First-principles data

Formula  Space group  Functional  Result
Ba6Sb3O2  I4/mmm  r²SCAN+rVV10  5p-projected electron count per Ba site in the occupied bands 5.9; occupied Ba 5p band center relative to the Fermi level -12.68 eV; 5s-projected electron count per Sb site in the occupied bands 1.8; occupied Sb 5s band center relative to the Fermi level -7.53 eV; 5p-projected electron count per Sb site in the occupied bands 4.7; occupied Sb 5p band center relative to the Fermi level -0.61 eV
CuPtO2  Pmmm  r²SCAN+U  density of states at the Fermi energy including spin-orbit interaction 0.35 per eV per atom